At the anisotropic Eliashberg theory in r2SCAN level, Ti2GaGe3 in Amm2, #38 shows a superconducting temperature by anisotropic Eliashberg theory in r2SCAN, with any correction for spin-orbit coupling of 0.0 K.
At the anisotropic Eliashberg theory in r2SCAN level, Mo2B3 in P63/mmc shows a superconducting temperature by anisotropic Eliashberg theory in r2SCAN, with any correction for spin-orbit coupling of 10.0 K.
According to anisotropic Eliashberg theory in r2SCAN, BaSrZn in P4/nmm, #129 has a superconducting temperature by anisotropic Eliashberg theory in r2SCAN, with any correction for spin-orbit coupling of 0.2 K.
At the anisotropic Eliashberg theory in r2SCAN level, La3Ni2B2N3 in I4/mmm shows a superconducting temperature by anisotropic Eliashberg theory in r2SCAN, with any correction for spin-orbit coupling of 1.8 K.
At the anisotropic Eliashberg theory in r2SCAN level, SrNiIn4 in Cmcm, #63 shows a superconducting temperature by anisotropic Eliashberg theory in r2SCAN, with any correction for spin-orbit coupling of 0.0 K.
At the anisotropic Eliashberg theory in r2SCAN level, Sc5GeS5 in C2/m, #12 shows a superconducting temperature by anisotropic Eliashberg theory in r2SCAN, with any correction for spin-orbit coupling of 0.0 K.
According to anisotropic Eliashberg theory in r2SCAN, Zr2Cu2Zn15 in R-3m, #166 has a superconducting temperature by anisotropic Eliashberg theory in r2SCAN, with any correction for spin-orbit coupling of 0.1 K.
According to anisotropic Eliashberg theory in r2SCAN, NbMoGaC in P6_3mc, #186 (spin-orbit: if heavy) has a superconducting temperature by anisotropic Eliashberg theory in r2SCAN, with any correction for spin-orbit coupling of 9.6 K.
According to anisotropic Eliashberg theory in r2SCAN, Sr2RhGa in R3m, #160 has a superconducting temperature by anisotropic Eliashberg theory in r2SCAN, with any correction for spin-orbit coupling of 0.0 K.
According to anisotropic Eliashberg theory in r2SCAN, CaCu4P2 in P4_2/mnm, #136 has a superconducting temperature by anisotropic Eliashberg theory in r2SCAN, with any correction for spin-orbit coupling of 0.0 K.
At the anisotropic Eliashberg theory in r2SCAN level, Sm2MgCu2 in P4/mbm, #127 shows a superconducting temperature by anisotropic Eliashberg theory in r2SCAN, with any correction for spin-orbit coupling of 1.6 K.
At the anisotropic Eliashberg theory in r2SCAN level, SrPd2Ag3 in P6/mmm, #191 shows a superconducting temperature by anisotropic Eliashberg theory in r2SCAN, with any correction for spin-orbit coupling of 0.0 K.